First-principles data

Formula, Symmetry, Theory, Result
NbTi5Sb2, "P-4m2, tetragonal", r²SCAN, Ti 3d PDOS at EF (states/eV/Ti atom) 0.77; Nb 4d PDOS at EF (states/eV/Nb atom) 0.67; Sb 5s PDOS at EF (states/eV/Sb atom) 0.006; Sb 5p PDOS at EF (states/eV/Sb atom) 0.077
W6TaTi2, "C2/m, monoclinic", r²SCAN, Ti 3d PDOS at EF (states/eV/Ti atom) 1.28; Ta 5d PDOS at EF (states/eV/Ta atom) 0.86; W 5d PDOS at EF (states/eV/W atom) 0.51
ZnCo3Fe2, "Cmmm, orthorhombic", r²SCAN, Fe 3d PDOS at EF (states/eV/Fe atom) 0.16; Co 3d PDOS at EF (states/eV/Co atom) 0.53; Zn 3d PDOS at EF (states/eV/Zn atom) 0.027
Bi2SbTe, "R-3m, rhombohedral", r2SCAN+rVV10, Bi 6s PDOS at EF (states/eV/Bi atom) 0.016; Bi 6p PDOS at EF (states/eV/Bi atom) 1.08; Sb 5s PDOS at EF (states/eV/Sb atom) 0.10; Sb 5p PDOS at EF (states/eV/Sb atom) 0.20; Te 5s PDOS at EF (states/eV/Te atom) 0.096; Te 5p PDOS at EF (states/eV/Te atom) 0.25
Pt3RhV12, "Pmmm, orthorhombic", r²SCAN, V 3d PDOS at EF (states/eV/V atom) 1.15; Rh 4d PDOS at EF (states/eV/Rh atom) 0.51; Pt 5d PDOS at EF (states/eV/Pt atom) 0.42
hcp Au, P63/mmc, r²SCAN, Au 5d PDOS at EF (states/eV/Au atom) 0.085
La2GaSb4, P-4m2, r2SCAN+rVV10, La 5d PDOS at EF (states/eV/La atom) 0.33; La 4f PDOS at EF (states/eV/La atom) 0.072; Ga 4s PDOS at EF (states/eV/Ga atom) 0.087; Ga 4p PDOS at EF (states/eV/Ga atom) 0.12; Sb 5s PDOS at EF (states/eV/Sb atom) 0.031; Sb 5p PDOS at EF (states/eV/Sb atom) 0.17
Ni5InSe8, F-43m, r²SCAN, Ni 3d PDOS at EF (states/eV/Ni atom) 0.43; In 5s PDOS at EF (states/eV/In atom) 0.008; In 5p PDOS at EF (states/eV/In atom) 0.030; Se 4p PDOS at EF (states/eV/Se atom) 0.34
HfZrAsP, P63mc, r²SCAN, Hf 5d PDOS at EF (states/eV/Hf atom) 0.39; Zr 4d PDOS at EF (states/eV/Zr atom) 0.49; As 4s PDOS at EF (states/eV/As atom) 0.005; As 4p PDOS at EF (states/eV/As atom) 0.041; P 3p PDOS at EF (states/eV/P atom) 0.030
PtMgSbO6, "P-31c, trigonal", r²SCAN, Pt 5d PDOS at EF (states/eV/Pt atom) 0.76; Sb 5s PDOS at EF (states/eV/Sb atom) 0.010; Sb 5p PDOS at EF (states/eV/Sb atom) 0.018; O 2p PDOS at EF (states/eV/O atom) 0.32
ZrTiInN, P-3m1, r²SCAN, Zr 4d PDOS at EF (states/eV/Zr atom) 0.45; Ti 3d PDOS at EF (states/eV/Ti atom) 1.03; In 5s PDOS at EF (states/eV/In atom) 0.013; In 5p PDOS at EF (states/eV/In atom) 0.12; N 2p PDOS at EF (states/eV/N atom) 0.035
BaLa5Te8, I-4, r2SCAN+rVV10, Ba 5d PDOS at EF (states/eV/Ba atom) 0.38; La 5d PDOS at EF (states/eV/La atom) 1.11; La 4f PDOS at EF (states/eV/La atom) 0.35; Te 5s PDOS at EF (states/eV/Te atom) 0.012; Te 5p PDOS at EF (states/eV/Te atom) 0.067